First-principles data

* Na3Ni2SbO6 (C2/m): r2SCAN bulk modulus B 120 GPa
* copper germanide Cu3Ge (Pm-3m), (110) slab: r2SCAN work function φ 4.68 eV [measured: Cu3Ge (Pmmn): work function 4.47 eV (epitaxial film on sapphire, average value, Kelvin probe force microscopy)]
* PbBiO(AsO4) (C2/m), neutral O vacancy: r2SCAN change in net magnetic moment per vacancy 0.00 μB
* pyrochlore Lu2V2O7 (Fd-3m), (211) surface: r2SCAN+U specific surface energy 1.48 J/m²